Calculated properties

clean (111) surface of iridium, surface Ir atom (bonded to 9 Ir, and to C of the adsorbate; 0.1 Å above the adsorbate-free surface's top heavy atom; one of 2 alike) beside reacted CH2 (split into CH (on Ir) and H (on Ir)), coverage 0.98 per nm²
functional: r²SCAN+rVV10
remark: other products may be lower
min. Ir-Ir bond distance: 2.66 Å
maximum Ir–Ir bond length: 2.80 Å
iridium–carbon bond distance to the adsorbate: 2.00 Å